According to ωB97M-V/SMD//B3LYP-D4, the aqueous cleavage of the Si-O bond of SiH3-OSiH3 (a cluster model of hydrogen silsesquioxane) by OH⁻ (3 further explicit waters, etchant at 1 mol/L, associative path) (remark: this method missed its lab check; the change with temperature is unreliable; rough, as its top isn't a saddle) has a free energy of activation ΔG_act (80 °C, max. rise from reactants or any prior minimum) of 46.0 kJ/mol and a log10 of the Eyring rate constant per bond (s⁻¹) at 80 °C and 1 M etchant of 6.1. At the ωB97M-V/SMD//B3LYP-D4 level, the aqueous cleavage of the Ge-H bond of Ge(SiH3)(OH)2-H (a cluster model of SiGe) by HF (3 further explicit waters, etchant at 1 mol/L, direct path with no adduct) (remark: this method missed its lab check; the change with temperature is unreliable; a lower path may exist; ωB97M-V's barriers for Ge and SiGe are far above those from measured etch rates) shows a free energy of activation ΔG_act (80 °C, max. rise from reactants or any prior minimum) of 125.6 kJ/mol and a log10 of the Eyring rate constant per bond (s⁻¹) at 80 °C and 1 M etchant of -5.7.